Computed values

formula  case  functional  remark  log₁₀ of the upper-bound high-pressure-limit rate coefficient in s⁻¹ at 200 °C  log₁₀ of the upper-bound high-pressure-limit rate coefficient in s⁻¹ at 300 °C  log₁₀ of the upper-bound high-pressure-limit rate coefficient in s⁻¹ at 400 °C
the gas-phase reaction AlH2Br → AlHBr + H  -  a collision-limit estimate on CCSD(T)//PBE0-D3(BJ)  not checked against measurements  -21.8  -15.0  -10.3
gas-phase reaction In(iPr-amd) → In + iPr-amd  iPr-amd: N,N'-diisopropylacetamidinato  a collision-limit estimate on r2SCAN-D4//PBE0-D3(BJ)  not checked against measurements; spin-orbit coupling is treated only roughly  -17.1  -11.2  -7.0